Calculated properties

Heusler MgNi₂Sb / r2SCAN / ωp 5.80 eV / root-mean-square Fermi velocity 6.81 ×10⁵ m/s / resistivity–mean free path product (ρλ) 10.1 ×10⁻¹⁶ Ω m²